First-principles data

* In2Ga4SeS5 (Cm): r²SCAN+D3(BJ) ΔE_f -0.7 eV atom⁻¹
* trigonal CdZn₅Se₂Te₄ (P3m1): SCAN (remark: doubtful: it includes the strain energy of another functional's geometry) ΔE_f -0.5 eV atom⁻¹
* tetragonal Tl₃SeO₄F (I4/mcm): vdW-DF2 (remark: doubtful: it includes the strain energy of another functional's geometry) ΔE_f -1.2 eV atom⁻¹
* tetragonal ScPt₆Ga (P4/mmm): hybrid DFT (HSE06) ΔE_f -0.9 eV atom⁻¹
* Ga3As2Se (P-3m1): SevenNet-l3i5 (machine-learned potential) ΔE_f -0.2 eV atom⁻¹
* rhombohedral Ca₂Au₃Ga (R-3m): SevenNet-l3i5 (machine-learned potential) ΔE_f -0.6 eV atom⁻¹
* tetragonal BaMgNi₅P₂ (P4/mmm): optPBE-vdW (remark: doubtful: it includes the strain energy of another functional's geometry) ΔE_f -0.6 eV atom⁻¹
* tetragonal Y₆Co₄AgAu (I4/mmm): DFT (r2SCAN) (remark: doubtful) ΔE_f -0.3 eV atom⁻¹
* trigonal Li₂WF₆ (P312): DFT-PBEsol ΔE_f -2.5 eV atom⁻¹
* trigonal HfZrVS₆ (P312): vdW-DF-C09 ΔE_f -1.6 eV atom⁻¹
* orthorhombic Ni₃B₂ (Immm): DFT-PBEsol ΔE_f -0.3 eV atom⁻¹
* orthorhombic CrFeIr₂ (Pmmm): DFT-PBEsol ΔE_f -0.1 eV atom⁻¹